Simulation summary

TiSiO4 in P63mc | DFT-PBEsol | shear modulus (Hill average): 25.76 GPa | Young's modulus (Hill average): 71.98 GPa | elastic constant C11: 153.8 GPa | elastic constant C12: 103.0 GPa | elastic constant C13: 93.70 GPa
SrFe2S4 in I4/m | LDA+U | net moment: 0.00 μB/atom
Ga4Te3SSe2 in Cm | hybrid DFT (HSE06) | highest zone-centre vibration of the computed cell: 340.7 cm⁻¹
MnCdP in P4/nmm | MACE-MPA-0 (machine-learned potential) (remark: doubtful: it relaxed to a cell whose proportions differ from the given one's by over 8%) | energy of formation: -0.18 eV/atom
BaSiO3 in R-3m, -1.2% biaxial strain in the (11-20) plane | TASK | theoretical band gap: 5.70 eV
MgCdZn2O4 in Cmmm, +1.5% shear strain between [010] and [001] | DFT-PBEsol | mean distance to the nearest neighbour: 2.129 Å | shortest distance from Mg to its first shell of neighbours: 2.092 Å | longest distance from Mg to its first shell of neighbours: 2.093 Å
In5P2As3 in Cm | DFT-PBEsol (remark: without LO-TO splitting) | top optical phonon: 314 cm-1
CuAuRhY in Pmmm | r²SCAN+SOC | density of states within about 0.2 eV of the Fermi level: 0.119 states/eV per atom
Rb2HfBr4I2 in C2/m, +1.2% uniaxial strain along [010] | DFT (r2SCAN) | static permittivity: 7.3
KLiO in Cmce | hybrid DFT (HSE06) | energy of formation: -1.43 eV/atom
ScY2ZnN in P4/mmm | PET-OMAD-S (machine-learned potential) | lowest optical phonon at the zone centre (negative if imaginary): 102.9 cm⁻¹
HfZrIn in P4/nmm, -3.6% biaxial strain in the (110) plane | BEEF-vdW | density of states within about 0.2 eV of the Fermi level: 0.830 states/eV per atom | energy relative to the unstrained cell: 46.43 meV/atom | mean in-plane stress, positive in tension: -9.478 GPa